DFT results

CoPt2Rh in R-3m
functional: BEEF-vdW
remark: doubtful: it includes the strain energy of another functional's geometry
heat of formation: 0.03 eV per atom

Mo5Ti2V in I4/mmm, neutral antisite molybdenum on the vanadium sublattice, vs. pure elements, 32 atoms/cell
functional: r2SCAN+D3(BJ)-ATM
ΔEf: -0.19 eV

CoFe2Ga in P4/mmm
functional: DFT (PBEsol)
electronic density of states near the Fermi level (within about 0.4 eV): 0.819 states/eV per atom
spin polarization near the Fermi level: -58.01 %
maximum spin magnetic moment on a single atom: 2.456 Bohr magnetons

tetragonal O3PbTi in P4mm, titanium-site cerium, 1 of 8 replaced
functional: DFT (PBEsol)
cell length a: 3.893 Å
lattice parameter c: 4.392 Å
mean distance between the dopant and its 5 nearest neighbours: 2.169 Å
relative change in volume per atom: 4.794 %

Be6CdHgS8 in F-43m
functional: GLLB-SC
me*: 0.23 mₑ

Ba3LiO9Ta2 in P-3m1, neutral boron at an interstitial site, vs. pure elements, 30 atoms/cell
functional: DFT (LDA)
remark: doubtful: it includes the strain energy of another functional's geometry
ΔEf: -4.18 eV

Cl2I4Rb2Zr (001) in C2/m, film thickness 12.8 Å
functional: MS0
IP: 5.90 eV

AlAu2Zr3 in Fd-3m, gold-site lithium, 1 of 8 replaced
functional: PET-OMat-S (machine-learned potential)
ΔE_sub: 0.97 eV